Formula & System & Method & Remark & Thermodynamic energy threshold E_thr at 0 K [eV] \\
\hline
the gas-phase dissociative ionization e⁻ + SiFBr2 → SiFBr⁺ + Br + 2 e⁻ & - & CCSD(T)//ωB97X-D3(BJ) & not checked against measurements & 11.87 \\
gas-phase electron-impact dissociative ionization e + ReS2 → ReS⁺ + S + 2e & - & PBE0-D3(BJ)//ωB97X-D3(BJ) & not checked against measurements & 13.05 \\
gas-phase dissociative ionization e⁻ + SnMe3Cl → SnMe3⁺ + Cl + 2 e⁻ & - & CCSD(T)//ωB97X-D3(BJ) & not checked against measurements & 10.63 \\
free-electron attachment to vapor-phase CF3CH=CF2 with dissociation into CF3CCF2 and H⁻ & parent molecule: 1,1,3,3,3-pentafluoropropene & B2GP-PLYP-D3(BJ)//ωB97X-D3(BJ) & not checked against measurements & 4.51 \\
ionizing electron–RhCl(OH) collision in the gas phase that yields the RhCl cation, a neutral OH fragment and 2 free electrons & - & CCSD(T)//ωB97X-D3(BJ) & not checked against measurements & 12.03 \\
gas-phase ion-pair formation e⁻ + Hdmap → dmap⁺ (rearranged) + H⁻ + e⁻ & parent molecule: 1-dimethylamino-2-propanol, dmap: 1-dimethylamino-2-propoxyl radical & CCSD(T)//ωB97X-D3(BJ) & not checked against measurements & 8.49 \\
dipolar dissociation (DD) channel e⁻ + C2F3 → F⁻ + [C2F2]⁺ + e⁻ (gas phase) & parent molecule: trifluorovinyl radical & B2GP-PLYP-D3(BJ)//ωB97X-D3(BJ) & not checked against measurements & 10.72 \\
gas-phase ion-pair formation e⁻ + SiH(OMe)2 → Si(OMe)2⁺ + H⁻ + e⁻ & - & PBE0-D3(BJ)//ωB97X-D3(BJ) & not checked against measurements & 9.62 \\
gas-phase dissociative ionization e⁻ + Mo(NtBu)2(NH2) → Mo(NtBu)2 + NH2⁺ + 2 e⁻ & - & B2GP-PLYP-D3(BJ)//ωB97X-D3(BJ) & not checked against measurements; a ground state's spin is unsure & 15.23 \\
gas-phase ion-pair formation e⁻ + PH2(NEtMe) → PH(NEtMe)⁺ + H⁻ + e⁻ & - & r2SCAN-D4//ωB97X-D3(BJ) & not checked against measurements & 8.97 \\
gas-phase electron-impact dissociative ionization e + SnF2Br2 → SnFBr2⁺ + F + 2e & - & CCSD(T)//ωB97X-D3(BJ) & not checked against measurements & 13.32 \\
gas-phase dissociative electron attachment e⁻ + NiCpH → NiH + Cp⁻ & - & PBE0-D3(BJ)//ωB97X-D3(BJ) & not checked against measurements & 1.09 \\